Computed values

[mBJ] ordered HfGe₀.₅Si₀.₅O₄ in C2, In replacing Hf (site 1 of 2), 1-in-4 replacement: M_tot per cell = 1 Bohr magnetons, max. atomic spin moment m_s = 0.165 Bohr magnetons
[rev-vdW-DF2] germanium disulphide (GeS₂) in P4₂/nmc, Mn replacing Ge, 1-in-8 replacement: M_tot per cell = 0.953 Bohr magnetons, max. atomic spin moment m_s = 0.798 Bohr magnetons